- pyrargyrite (Ag3SbS3) (space group R3c): r²SCAN field gradient Vzz (Ag) -15.7 ×10²¹ V/m², field gradient's asymmetry (Ag) 0.68, field gradient Vzz (Sb) -23.4 ×10²¹ V/m², field gradient's asymmetry (Sb) 0.00, quadrupole coupling size (Sb) 307 MHz, highest NQR line (Sb) 92.2 MHz